DFT results

rev-vdW-DF2 run on TaF5 on Si-terminated TaSi2(10-12) with 17.7 Ta atoms per nm² preadsorbed, 1.53 nm² cell (remark: an adsorbed state may be short-lived; the layer has a lower arrangement that the search missed) finished: shortest bond from adsorbate Ta to surface Ta = 2.68 Å, shortest bond from adsorbate F to surface Ta = 2.02 Å, longest Ta-F bond length within the adsorbate = 2.20 Å